First-principles data

Within PBEsol, orthorhombic CdMg5S6 (Cmm2) (remark: doubtful: it includes the strain energy of another functional's geometry) is found to have a formation energy of -1.04 eV/atom.
Within SevenNet-l3i5 (machine-learned potential), W4MnFeB4 (P4/m) is found to have a shear modulus (Hill average) of 105.9 GPa, a Young's modulus (Hill average) of 285.6 GPa, an elastic constant C11 of 386.2 GPa, an elastic constant C12 of 250.5 GPa, an elastic constant C13 of 285.5 GPa and an elastic constant C33 of 432.6 GPa.
monoclinic Ge2SiN4 (Cc) (-0.5% (001) biaxial strain) was studied in PBE+D3, where its electron effective mass equals 0.30 m_e.
Within SCAN, perovskite CsCaCl3 is found to have a Poisson's ratio (Hill average) of 0.261, a longitudinal speed of sound in a polycrystal of 4.166 km/s, a transverse speed of sound in a polycrystal of 2.368 km/s and an elastic Debye temperature of 248.9 K.